First-principles data

We ran r2SCAN ΔSCF on an In atom (neighbours O at 2.12, 2.18, 2.21 and 2.31 Å; H at 1.74 Å; nearest metal Ga at 3.02 Å; 1.74 Å from the defect) at an O vacancy holding one H (charge -1; as H on metal; the missing O was bonded to 2 In and 1 Ga; nearest metals Ga at 1.5 Å, In at 1.7 Å, In at 2.3 Å, Ga at 3.8 Å and In at 3.9 Å) in amorphous phase of In-Ga-Zn-O with 2:1:1 cation stoichiometry (remark: not checked against measurements; a learned potential made the glass; metals trap two of the electrons, and in HSE06 such forms are almost never as stable as charge +1; without the cell's charged background, about 0.2 eV higher per unit of positive charge) and found that its In 3d core-level shift (CLS) from the mean In binding energy in the pristine film is 0.06 eV.
We ran HSE06-D3(BJ)//r2SCAN+rVV10 on the etch step *Sr + *OH + HF(g) → *Sr-F + H2O(g) (HF turning OH into H2O, with its F going to Sr; once the site has reacted with 1 HF) on pristine tetragonal SrTiO3(001) with SrO termination (1.21 nm² cell) (remark: not checked against measurements) and found that its ΔE_ads before reaction (negative if bound) is -1.18 eV, its energy of the separated products relative to the separated reactants is -0.33 eV, its reaction energy with products still adsorbed, relative to the separated reactants is -1.33 eV and its product desorption energy is 0.99 eV.
We ran HSE06 (partly with r2SCAN force constants) + T-matrix and Boltzmann transport on interstitial Al in zinc-blende InP in F-43m (charge +3, no free-carrier scattering) (remark: the same calculation in r2SCAN missed its lab check on dopants that give free carriers; the defect's scattering is probably a little low) and found that its lattice thermal conductivity κL (300 K, 1e17 defects/cm³) is 71.3 W/m-K, its lattice thermal conductivity at room temperature for a defect concentration of 1 × 10¹⁸ cm⁻³ is 67.8 W/m-K, its phononic thermal conductivity at room temperature with 1 × 10¹⁹ defects per cubic centimetre is 49.8 W/m-K, its phonon thermal conductivity at room temperature and a defect density of 1 × 10²⁰ cm⁻³ is 24.4 W/m-K and its κ_lat(300 K) at a defect concentration of 1×10²¹ cm⁻³ is 12.6 W/m-K.
We ran r²SCAN on substitutional lanthanum on the titanium site (LaTi) in titanium trialuminide (TiAl3) in I4/mmm, no. 139 (rich limits set by the pure elements or spontaneous vacancies, ignoring other compounds) (remark: not checked against measurements) and found that its E_sol(La), Ti-rich, μ_La = E_bulk(La) is 2.89 eV and its E_sol(La), Al-rich, μ_La = E_bulk(La) is 1.15 eV.
When Ta5Ga3 in I4/mcm, no. 140 (r2SCAN structure) is calculated with r2SCAN+SOC, the ballistic conductance per unit area across the (001) plane is 0.410 ×10¹⁵ S/m², the ballistic conductance per unit area across the (100) plane is 0.227 ×10¹⁵ S/m², the ballistic conductance per unit area across the (110) plane is 0.217 ×10¹⁵ S/m², the ballistic conductance per unit area across the (101) plane is 0.391 ×10¹⁵ S/m² and the ballistic conductance per unit area across the (111) plane is 0.372 ×10¹⁵ S/m².
When iron in an interstitial position (Fe_{i}) in 2H-tungsten diselenide is calculated with DD-RSH-CAM (remark: a lower state may be missing; this method missed its lab check on levels), the ZPL (h⁺ capture at q = +1) is 0.78 eV, the relaxation energy for hole capture in charge state +1 is 0.04 eV, the Eem (radiative h⁺ capture, initial charge +1) is 0.74 eV and the free-to-bound emission linewidth at room temperature (hole capture in charge state +1) is 0.10 eV.
We ran harmonic transition-state theory on rev-vdW-DF2 on the surface reaction RhCl(CO)2(ads) + BH2(ads) → Rh(CO)2(ads) + BH2Cl(ads) on Rh(111) (remark: this method missed its lab check on barriers) and found that its log10(kf/s⁻¹) at 200 °C, per site at unit coverages is 5.6, its log10(kf/s⁻¹) at 300 °C, per site at unit coverages is 6.8, its log10(kf/s⁻¹) at 400 °C, per site at unit coverages is 7.6 and its 300 °C reverse rate constant per site at unit coverages, log10(k/s⁻¹) is 8.5.
When dissociative attachment (e + PbH → Pb + H⁻, gas phase) is calculated with r2SCAN-D4//ωB97X-D3(BJ) (remark: not checked against measurements; an atom's spin-orbit lowering may be too small), the thermodynamic threshold energy at 0 K is 1.27 eV.
We ran r2SCAN with half a core hole on an O atom (neighbours Zn at 1.89 Å (which has 4 O), In at 2.06 Å (5 O), In at 2.14 Å (5 O), In at 2.52 Å (6 O); 3.4 Å from the defect) at an O vacancy (charge 0; the missing O was bonded to 2 In, 1 Ga and 1 Zn; nearest metals In at 1.5 Å, In at 1.7 Å, Ga at 2.3 Å, Zn at 2.9 Å and Ga at 3.4 Å) in amorphous phase of In-Ga-Zn-O with 3:1:2 cation stoichiometry (remark: such values missed their lab check; a learned potential made the glass; includes a lasting rearrangement of the glass) and found that its chemical shift of the O K absorption edge onset vs. the same atom with the defect absent is -0.23 eV and its O K-edge absorption centroid shift relative to the same atom without the defect is 0.12 eV.
We ran optB88-vdW on rev-vdW-DF2 geometries on an ordered monolayer of the thiol C18H38S (R-SH → RS* + ½ H2, R = octadecyl) on bare Mo(110) substrate (4.77 molecules per nm², 1 per cell) (remark: not checked against measurements; noisy by about 0.05 eV) and found that its φ (uncoated substrate) is 4.85 eV.
When OsO4(aq) + H2O = OsO4(OH)⁻ + H⁺ is calculated with r2SCAN-D4/SMD//B3LYP-D4 with no outer waters and a literature proton hydration energy (remark: the same calculation in ωB97M-V/SMD missed its lab check; the method's mean absolute error on like measurements is 4.0 log units), the pKa (25 °C) is 15.9.
We ran r2SCAN+rVV10 on an isolated slab with 5 metal-atom layers built from bulk Fm-3m HfO2 in the (111) orientation (at +3% biaxial strain, bare, held to its symmetry) (remark: not checked against measurements) and found that its bulk stress σxx at the same strain (x along the 7.34 Å in-plane cell edge, tension positive) is 9.37 GPa, its yy component of the bulk stress tensor at equal strain (x along the 7.34 Å cell vector, z along the film normal, positive for tension) is 9.37 GPa and its magnitude of the in-plane shear stress along the 7.34 Å cell edge in the bulk crystal at the same strain is 0.00 GPa.
When an O atom (bonded to 3 In; 2.95 Å from the defect) at an O vacancy (charge 0; the missing O was bonded to 3 In; nearest metals In at 1.4 Å, In at 2.1 Å, In at 2.2 Å, In at 3.2 Å and In at 3.6 Å) in amorphous phase of In-Ga-Zn-O with 10:1:1 cation stoichiometry is calculated with HSE06 on r2SCAN geometries (remark: such values missed their lab check; a learned potential made the glass), the oxygen-17 quadrupolar coupling C_Q is 5.96 MHz.
When the reaction SiH3(NiPr2) → SiH3* + NiPr2* (dissociative adsorption) on bare β-Si3N4(0001) (1.50 nm² cell) is calculated with HSE06-D3(BJ)//r2SCAN+rVV10, the calculated E_LUMO − E_HOMO of the thin slab before the step (surface states counted) is 3.77 eV, the highest occupied level of the slab relative to the vacuum level before the reaction is -6.76 eV and the vacuum-referenced LUMO level of the slab prior to the reaction is -2.99 eV.
We ran LAK with a full core hole on r2SCAN geometries on an O atom (of a hydroxyl; neighbours Zn at 2.05 Å (which has 4 O), Zn at 2.05 Å (4 O), Zn at 2.15 Å (4 O); H at 0.987 Å; 0.99 Å from the defect) at interstitial H (charge +1; as a hydroxyl; nearest metals Zn at 2.5 Å, Zn at 2.5 Å, Zn at 2.6 Å, Zn at 2.7 Å and Ga at 3.2 Å) in amorphous In-Ga-Zn oxide (In:Ga:Zn = 1:1:4) (1 eV broadening, energy scale calibrated to ZnO's measured peak) (remark: such values missed their lab check; a learned potential made the glass) and found that its O K-edge absorption onset at a cross section of 0.25 Mb is 533.62 eV, its O K-edge XAS centroid (528–548 eV) is 539.20 eV, its O K-edge XANES peak energy (peak 1 of 3) is 537.1 eV, its O K-edge absorption peak energy (2nd of 3 peaks) is 539.0 eV and its O K-edge absorption peak energy (3rd of 3 peaks) is 542.8 eV.
We ran r²SCAN on substitutional barium on the silicon site (BaSi) in 4H-silicon carbide in P6_3mc, no. 186 (on the 2a site with 4 C neighbours at a mean 1.88 Å) (remark: the spin is unsure) and found that its unpaired electron number in the q = +1 state is 3, its unpaired electron number in the q = 0 state is 2, its unpaired electron number in the q = -1 state is 1, its unpaired electron number in the q = -2 state is 0.0, its μ_Ba in the PAW sphere at defect charge state q = +1 is 0.18 Bohr magnetons and its μ_Ba in the PAW sphere at defect charge state q = 0 is 0.13 Bohr magnetons.
When the etch step *AlF2 + *F → AlF3(g) (the Al is an adatom, and takes F from the terrace) on RuAl(110) with 9.0 F per nm² on its terrace (1.00 nm² cell) is calculated with RPBE//r2SCAN+rVV10 (remark: not checked against measurements; its electronic state is in doubt; other bonds change too; r2SCAN+rVV10's magnetism here may be an artefact), the reaction barrier with respect to the path's starting point is 0.95 eV, the activation energy of the reverse reaction, measured from the adsorbed products is 0.61 eV and the overall energy barrier, desorption included (largest energy rise from any state to any later state) is 1.11 eV.
We ran RPBE on r2SCAN geometries on silicon at a substitutional site (SiTa) in tantalum (Ta) in P4_2/mnm, no. 136 (the lowest of the inequivalent sites) (remark: not checked against measurements) and found that its solution energy of Si relative to bulk Si is -1.18 eV.
When Ga-As cleavage by aqueous acetic acid in a Ga(OH)2(H2O)-AsH2 cluster representing GaAs (3 further explicit waters, etchant at 1 mol/L, a path on which the metal first binds the new group) is calculated with ωB97M-V/SMD//B3LYP-D4 (remark: this method missed its lab check; the change with temperature is unreliable; a lower path may exist; the metal has fewer neighbors than in many solids, so may react far more easily than its film; the metal may hold too few waters; ωB97M-V's barriers on metals are below measured ones), the activation free energy at 80 °C (largest rise from the reactants or any earlier minimum) is 101.4 kJ mol⁻¹ and the base-10 logarithm of the per-bond Eyring rate in s⁻¹ at 80 °C and an etchant concentration of 1 mol L⁻¹ is -2.1.
We ran scalar-relativistic r2SCAN on a pair of neutral P and Xe atoms in vacuum (lowest electronic state found, spin-unrestricted) and found that its net number of unpaired electrons at 0.25 Å is 1, its net number of unpaired electrons at 0.3 Å is 3, its net number of unpaired electrons at 0.35 Å is 3, its net number of unpaired electrons at 0.4 Å is 1, its net number of unpaired electrons at 0.45 Å is 1 and its net number of unpaired electrons at 0.5 Å is 3.
We ran transition-state theory on rev-vdW-DF2//r2SCAN+rVV10 on the reaction O-H* + HfCpCl3 → O-Hf(C5H5)Cl2* + HCl (HfCpCl3 = trichloro(cyclopentadienyl)hafnium) on H/O/TiN(111) with a full O layer on the next-layer N sites and an H:O ratio of 1:3, H sitting on O (0.93 nm² cell, gas at 10 Pa) (remark: not checked against measurements; other bonds change too) and found that its Ea,des of the gaseous product at 250 °C (Arrhenius) is 0.26 eV and its log10 of the desorption rate constant of the gaseous product in s⁻¹ at 250 °C is 12.3.
We ran HSE06 on r2SCAN geometries on an O atom (bonded to 2 In, 1 Ga and 1 Zn; 2.91 Å from the defect) at an O vacancy (charge 0; the missing O was bonded to 1 In, 1 Ga and 1 Zn; nearest metals Zn at 1.6 Å, Ga at 1.9 Å, In at 1.9 Å, Ga at 2.6 Å and Ga at 3.0 Å) in InGaZnO4 with an amorphous structure (remark: such values missed their lab check; a learned potential made the glass) and found that its oxygen-17 quadrupolar coupling C_Q is -1.50 MHz.
We ran PBE0-D3(BJ)//ωB97X-D3(BJ) on the dissociation of POF3 into PF3 and O in the gas phase (remark: not checked against measurements) and found that its bond dissociation energy (BDE) at 0 K is 5.48 eV.
We ran r2SCAN+rVV10//PBE0-D3(BJ) on the gas-phase reaction Al(N(CH3)2)2(dmap) → AlH(N(CH3)2)(dmap) + CH3NCH2 (dmap: 1-dimethylamino-2-propoxide) (remark: not checked against measurements) and found that its reaction enthalpy at 298 K is 167.8 kJ mol⁻¹.
We ran r2SCAN+rVV10//rev-vdW-DF2 on the reaction MoHCp2* → MoH(Cp)* + (Cp)* on Mo/N-terminated β-Mo2N(001) (remark: this method puts whole depositions too far uphill) and found that its ΔE_rxn (species adsorbed separately) is -0.46 eV.
When YAg in Pm-3m (r2SCAN structure) is calculated with r2SCAN+SOC + Boltzmann transport with a constant relaxation time (remark: the same calculation in r2SCAN missed its lab check on Hall coefficients for a constant mean free path), the ordinary RH at 295 K (low-field limit, negative if electron-like) is 0.968 ×10⁻¹⁰ m³/C.
We ran ωB97X-D3(BJ) on gaseous LaI3 (name: lanthanum triiodide) and found that its stockholder (Hirshfeld) charge on La is 0.74 e and its Hirshfeld charge q(I) per atom is -0.25 e.
When BuNH2 adsorbed on amorphous Al2O3 with 7.2 OH per nm² (coverage 0.90 per nm², intact) is calculated with r2SCAN+rVV10 (remark: one small patch, and a learned potential made the glass; the surface is metastable, as it has a lower form), the adsorbate net charge from Bader analysis is 0.03 e and the change in vacuum level on adsorption is -0.74 eV.
We ran TASK on hcp magnesium (remark: not checked against measurements) and found that its ρλ along the a axis at constant λ is 16.4 ×10⁻¹⁶ Ω m², its c-axis ρ₀λ figure of merit in the constant-mean-free-path approximation is 12.9 ×10⁻¹⁶ Ω m² and its directionally averaged resistivity–mean free path product, constant-λ approximation is 15.0 ×10⁻¹⁶ Ω m².
We ran r2SCAN+rVV10 on the reaction Ru(EtCp)2 → C14H17Ru* + H* (by C-H scission; Ru(EtCp)2 = bis(ethylcyclopentadienyl)ruthenium) at a full inhibitor layer of acetylacetone (enol) (bound by Hacac → C5H7O2* + ½ H2; 2.7 per nm²) on clean cobalt (0001) surface (1.47 nm² cell) (remark: not checked against measurements; the inhibitors move aside, over an unknown barrier) and found that its ETS relative to the separated reactants is 1.92 eV, its energy barrier with respect to the adsorbed state is 2.70 eV, its transition-state destabilization by the inhibitor (positive if raised), inhibited minus uninhibited surface at their respective best sites is 2.53 eV and its adsorbed-product state energy with respect to the isolated reactants is 0.62 eV.
We ran PBE0-D3(BJ)/SMD//B3LYP-D4 on HF-mediated Ta–O bond scission in the Ta2O5 model cluster TaO(OH)2-OTaO(OH)2 in water (3 further explicit waters, etchant at 1 mol/L, a path on which the metal first binds the new group) (remark: this method missed its lab check; includes the metal's uptake of water; the metal may hold too few waters; forms with a further bridge, which can be much lower, were left out) and found that its free energy of the product complex with respect to the isolated reactants at 25 °C is -64.7 kJ mol⁻¹.
When oxygen vacancy (V_O) in amorphous indium gallium zinc oxide with In:Ga:Zn = 4:1:1 (174-atom sample no. 4) is calculated with HSE06 + transition-state theory with r2SCAN prefactors (remark: a learned potential made the glass; not checked against measurements; corrected for the glass's own relaxation), the common logarithm of the defect's diffusion coefficient in cm² s⁻¹, charge state +2, 100 °C is -21.2, the common logarithm of the defect's diffusion coefficient in cm² s⁻¹, charge state +2, 200 °C is -16.7, the common logarithm of the defect's diffusion coefficient in cm² s⁻¹, charge state +2, 300 °C is -13.8 and the common logarithm of the defect's diffusion coefficient in cm² s⁻¹, charge state +2, 400 °C is -11.8.